DFT results

| compound | space group | theory | cell volume per atom [Å^3/atom] |
|---|---|---|---|
| PbMgO₂ | P4mm | rev-vdW-DF2 | 17.5 |